According to r2SCAN+rVV10, TiAgTlBr6 (space group P312) has a minimum Ti–Br interatomic distance of 2.52 Å, a minimum Ag–Br interatomic distance of 2.83 Å and a minimum Tl–Br interatomic distance of 3.22 Å.

At the DFT-r2SCAN level, Tl2PdF8 (space group C2/m) shows a minimum Pd–F interatomic distance of 2.09 Å and a minimum Tl–F interatomic distance of 2.10 Å.

At the DFT-r2SCAN level, TiLuSi (space group P4/nmm) shows a minimum Ti–Si interatomic distance of 2.70 Å and a minimum Lu–Si interatomic distance of 2.90 Å.

According to r2SCAN+rVV10, C13H14FNO7S (space group P2_1) has a minimum H–O interatomic distance of 0.97 Å, a minimum H–N interatomic distance of 1.03 Å, a minimum C–H interatomic distance of 1.08 Å, a minimum C–O interatomic distance of 1.24 Å, a minimum C–F interatomic distance of 1.35 Å and a nearest-neighbour C–C distance of 1.38 Å.

At the DFT-r2SCAN level, IrNb8 (space group I4/mmm) shows a minimum Nb–Ir interatomic distance of 2.80 Å and a nearest-neighbour Nb–Nb distance of 2.81 Å.

At the DFT-r2SCAN level, IrCo (space group Pmma) shows a nearest-neighbour Co–Co distance of 2.54 Å and a minimum Co–Ir interatomic distance of 2.55 Å.

According to r2SCAN+rVV10, Pt3CoTe8 (space group C2/m) has a minimum Co–Te interatomic distance of 2.57 Å and a minimum Pt–Te interatomic distance of 2.67 Å.

According to DFT-r2SCAN, InRhBa3 (space group Pm) has a minimum Rh–In interatomic distance of 2.72 Å and a minimum Ba–Rh interatomic distance of 2.78 Å.

According to r2SCAN+rVV10, UDy3Rb3S8 (space group R-3m) has a minimum U–S interatomic distance of 2.72 Å, a minimum Dy–S interatomic distance of 2.74 Å and a minimum Rb–S interatomic distance of 3.32 Å.

At the r2SCAN+rVV10 level, Tl2Pb2InBr7 (space group Imm2) shows a minimum Pb–Br interatomic distance of 2.83 Å, a minimum Tl–Br interatomic distance of 3.23 Å and a minimum In–Br interatomic distance of 3.37 Å.

According to DFT-r2SCAN, Ga2IrLi (space group Fm-3m) has a minimum Ir–Ga interatomic distance of 2.61 Å and a minimum Li–Ga interatomic distance of 2.61 Å.

At the DFT-r2SCAN level, La2Ag3ZnIn4 (space group P-4m2) shows a minimum Ag–In interatomic distance of 2.66 Å, a minimum Zn–In interatomic distance of 2.73 Å and a minimum La–In interatomic distance of 3.49 Å.

According to DFT-r2SCAN, TcCs2ClF5 (space group I4mm) has a minimum Tc–F interatomic distance of 1.93 Å, a minimum Tc–Cl interatomic distance of 2.36 Å and a minimum Cs–F interatomic distance of 3.26 Å.

At the r2SCAN+rVV10 level, Np2CeTl2S6 (space group C2/m) shows a minimum Ce–S interatomic distance of 2.77 Å, a minimum Np–S interatomic distance of 2.77 Å and a minimum Tl–S interatomic distance of 3.23 Å.

According to DFT-r2SCAN, Nb3CAs (space group Cmcm) has a minimum Nb–C interatomic distance of 2.13 Å and a minimum Nb–As interatomic distance of 2.63 Å.

At the DFT-r2SCAN level, Ga2Co2Mg (space group P4/mbm) shows a minimum Co–Ga interatomic distance of 2.44 Å and a minimum Mg–Co interatomic distance of 2.68 Å.

According to DFT-r2SCAN, Ga2Cu2Sc (space group Immm) has a minimum Cu–Ga interatomic distance of 2.44 Å and a minimum Sc–Ga interatomic distance of 2.92 Å.

At the DFT-r2SCAN level, ZnIr2Y5 (space group I4/mcm) shows a minimum Y–Ir interatomic distance of 2.84 Å and a minimum Y–Zn interatomic distance of 3.26 Å.

According to DFT-r2SCAN, Ca3Cd2Ga (space group P-3m1) has a minimum Ca–Cd interatomic distance of 3.23 Å and a minimum Ca–Ga interatomic distance of 3.23 Å.

According to DFT-r2SCAN, TbLiO2 (space group Pnma) has a minimum Li–O interatomic distance of 1.90 Å and a minimum Tb–O interatomic distance of 2.22 Å.

At the DFT-r2SCAN level, TaHfCAs (space group P-6m2) shows a minimum Ta–C interatomic distance of 2.26 Å, a minimum Hf–C interatomic distance of 2.30 Å, a minimum Ta–As interatomic distance of 2.65 Å and a minimum Hf–As interatomic distance of 2.70 Å.

At the r2SCAN+rVV10 level, Pt2BaSb2 (space group C2/m) shows a minimum Pt–Sb interatomic distance of 2.65 Å and a minimum Ba–Pt interatomic distance of 3.35 Å.

At the DFT-r2SCAN level, CuPtMg2 (space group Pmmm) shows a minimum Mg–Pt interatomic distance of 2.72 Å and a minimum Mg–Cu interatomic distance of 2.73 Å.

According to DFT-r2SCAN, In4Pt2Ni (space group R-3m) has a minimum Ni–Pt interatomic distance of 2.54 Å, a minimum Pt–In interatomic distance of 2.70 Å and a minimum Ni–In interatomic distance of 2.72 Å.